ordered Ga0.25Al0.75P (space group No. 215), substitutional Pb impurity at the Ga site (Pb_{Ga}), alloy with an ordered atomic arrangement by DD-RSH-CAM => shortest Pb–P bond length, q = +1 2.56 Å, lead displacement from the lattice site in the +1 charge state 0.00 Å, shortest Pb–P bond length, q = 0 2.64 Å, lead displacement from the lattice site in the 0 charge state 0.01 Å, shortest Pb–P bond length, q = -1 2.72 Å, lead displacement from the lattice site in the -1 charge state 0.04 Å